Q: What does RPBE give for regular bond between two silicon atoms near the Si(001)/SiO2 interface (0.2 Å into the amorphous SiO2 from interface 2, total charge 0, reaction: Si-Si + HCl → Si-Cl + H-Si) (remark: one path at one site in one model; an end point may not be fully relaxed; more than one step, with one saddle converged; not checked against measurements)?
A: The transition-state energy relative to the isolated neutral site and gas-phase HCl is 3.57 eV.